rigid-ion Morse (force field) gives BaSrTiSnO6 (Pmmm) (+2.4% biaxial strain in the (100) plane) an E_strained − E_unstrained of 12.17 meV atom⁻¹ and a ⟨σ∥⟩ (tension positive) of 5.941 GPa. PET-OMAD-S (machine-learned potential) predicts that ordered Sn1.5Ge1.5N4 (Pm) ((001)-plane biaxial strain: +1.5%) has an E_strained − E_unstrained of 3.616 meV atom⁻¹ and a ⟨σ∥⟩ (tension positive) of 2.653 GPa. DFT-PBE predicts that GeSi3 (R3m) (+1.5% biaxial strain in the (0001) plane) has an E_strained − E_unstrained of 5.677 meV atom⁻¹ and a ⟨σ∥⟩ (tension positive) of 2.792 GPa. PET-OMat-S (machine-learned potential) predicts that antifluorite magnesium plumbide (+1.5% equibiaxial strain in (001), other strain components zero) has an E_strained − E_unstrained of 3.215 meV atom⁻¹ and a ⟨σ∥⟩ (tension positive) of 1.261 GPa. SevenNet-l3i5 (machine-learned potential) predicts that Ba4Zr2SnPbO12 (I4/mmm) (+2.25% [110]/[001] shear strain) has an E_strained − E_unstrained of 1.814 meV atom⁻¹ and a τ of 1.674 GPa. DFT-r2SCAN gives HfSiC2 (P6_3mc) ((10-10)-plane biaxial strain: +1%) an E_strained − E_unstrained of 2.668 meV atom⁻¹ and a ⟨σ∥⟩ (tension positive) of 3.241 GPa. PBE+D3(BJ) predicts that CuSnO2 (P4mm) (ε_[100] = -1.5%, uniaxial) (remark: doubtful) has an E_strained − E_unstrained of 1.376 meV atom⁻¹. PET-OMAD-S (machine-learned potential) gives ordered Ga1.5Al0.5O3 (R3) ((0001)-plane biaxial strain: +1.6%) an E_strained − E_unstrained of 6.701 meV atom⁻¹ and a ⟨σ∥⟩ (tension positive) of 7.017 GPa. PET-OMat-S (machine-learned potential) predicts that lithium iodide (LiI) (P6_3mc) ((0001)-plane biaxial strain: +2.4%) has an E_strained − E_unstrained of 2.898 meV atom⁻¹ and a ⟨σ∥⟩ (tension positive) of 0.546 GPa. Stillinger-Weber (force field) predicts that Hg2ZnTe3 (Imm2) (ε = +3% along [010], all other strain components zero) has an E_strained − E_unstrained of 5.983 meV atom⁻¹ and a σ (uniaxial, tension positive) of 2.012 GPa. MACE-MPA-0 (machine-learned potential) gives ordered CdSe0.5S0.5 (Pmn2_1) (+1.5% equibiaxial strain in (001), other strain components zero) an E_strained − E_unstrained of 3.574 meV atom⁻¹ and a ⟨σ∥⟩ (tension positive) of 1.311 GPa. PBE0+D3(BJ) gives MgZn3O4 (P-4m2) (+1.5% uniaxial strain along [110]) (remark: doubtful: it includes the strain energy of another functional's geometry) an E_strained − E_unstrained of 1.006 meV atom⁻¹.